compound  symmetry  functional  result
Pd4Cu5 intermetallic  Immm  r2SCAN  volume per atom 13.1 Å³ per atom
KGa3Cl8  C2/m  r²SCAN+rVV10  electron effective mass along b 1.1 mₑ; me* (21° from a*) 1.3 mₑ; conduction-band effective mass at 21° from the c axis 3.0 mₑ